Calculated properties

- NaCl-type neptunium monoselenide (110), 8.0-Å-thick slab: DFT (r2SCAN) magnetic moment 2.24 μB/atom